First-principles data

the surface reaction Rh(CH2CHCH2)(CO)2(ads) + O(ads) → Rh(CH2CHCH)(CO)2(ads) + OH(ads) on Rh(211) was studied in harmonic transition-state theory on RPBE//rev-vdW-DF2, where its log10 of the forward rate constant in s⁻¹ (200 °C, per site at unit coverages) equals -2.2, its log10 of the forward rate constant in s⁻¹ (300 °C, per site at unit coverages) equals 0.5, its log10 of the forward rate constant in s⁻¹ (400 °C, per site at unit coverages) equals 2.4 and its log10 of the backward rate constant in s⁻¹ (300 °C, per site at unit coverages) equals -0.9.
Within CCSD(T)//ωB97X-D3(BJ), the gas-phase dissociative electron attachment e⁻ + ScEtCl2 → ScEtCl + Cl⁻ (remark: not checked against measurements) is found to have a thermochemical threshold energy at 0 K of 1.99 eV.
P–O bond cleavage by H2O in the PSG cluster model PO(OH)2-OSi(OH)3 in aqueous solution (3 further explicit waters, in pure water, an alternative to the lowest path found, direct path with no adduct) was studied in ωB97M-V/C-PCM//B3LYP-D4 (remark: this method missed its lab check), where its Gibbs energy barrier at 25 °C (largest rise from the reactants or any minimum reached first) equals 164.9 kJ/mol.
Within HSE06 hybrid DFT, a nearest-neighbor H_i–H_i pair in rutile titania (charge 0, spin 1, about C1 symmetry, nucleus: Ti with 6 O at 1.99 to 2.04 Å, 5.46 Å from the atom with the most spin) is found to have a net spin on the atom (in its Voronoi cell) of 0.711 electrons, a net s spin on the atom (in its PAW sphere) of 0.006 electrons, a net p spin on the atom (in its PAW sphere) of 0.006 electrons and a net d spin on the atom (in its PAW sphere) of 0.691 electrons.
Within HSE06 hybrid DFT, Mg-Sn co-doped wurtzite GaN with 25% Mg and 25% Sn on the cation sites (stress-free, one quasi-random Ga24Mg12Sn12N48 cell, single domain) (remark: not checked against measurements) is found to have an elastic constant C11 of 282 GPa, an elastic constant C12 of 113 GPa, an elastic constant C13 of 90 GPa, an elastic constant C33 of 287 GPa and an elastic constant C44 of 78 GPa.
an isolated system of one neutral chlorine atom and one neutral technetium atom (lowest electronic state found, the interaction energy over the bare nuclei's repulsion) was studied in scalar-relativistic r2SCAN (remark: not checked against measurements; r2SCAN's free Tc atom has a configuration that isn't the lowest in CCSD(T)), where its screening function (1.5 Å apart) equals 0.00130, its screening function (1.6 Å apart) equals 0.000636, its screening function (1.8 Å apart) equals -0.000203 and its screening function (2 Å apart) equals -0.000613.
A surface Si atom (bonded to 4 Ni and Si, and to Mo of the adsorbate; 0.2 Å below the adsorbate-free surface's top heavy atom) beside reacted MoCl5 (split into Cl4Mo (on Ni and Si) and Cl (on Si)) on bare NiSi(010), in the setting Pnma, whose b is the shortest axis (coverage 0.89 per nm²) was studied in RPBE ΔSCF on r2SCAN+rVV10 geometries (remark: its lab check passed, but had no case like this; the thin slab distorts; the surface is metastable, as it has a lower form; other products may be lower), where its core-level Si 2p3/2 binding energy (from the Fermi level, calibrated to one measured line) equals 99.05 eV and its core-level Si 2p3/2 binding-energy shift (relative to the substrate's own line) equals -0.63 eV.
Within ωB97M-V//ωB97X-D3(BJ), the homogeneous gas reaction in which SiBr4 and BH3 swap ligands to yield SiHBr3 and BH2Br (remark: not checked against measurements) is found to have an activation enthalpy at 298 K (from separated reactants, singlet path) of 56.6 kJ/mol.